| Compound | Theory | Zero-point renormalization of the band gap (r2SCAN phonons) [meV] | Band gap renormalization at room temperature relative to the static lattice (r2SCAN phonons) [meV] | Temperature derivative of the energy gap at T ≈ 300 K, with r²SCAN phonons [meV/K] |
|---|---|---|---|---|
| wurtzite zinc sulphide | r2SCAN's harmonic phonons, and in part a learned potential's expansion of a structure that it relaxed and DFT didn't | -130 | -241 | -0.569 |